Calculated properties

CdSiSe2S [C222_1]
functional: DFT (r2SCAN)
mean atomic volume: 26.6 Å³ per atom

Ag2AuCrS4 [Pbam]
functional: DFT (r2SCAN)
mean atomic volume: 19.9 Å³ per atom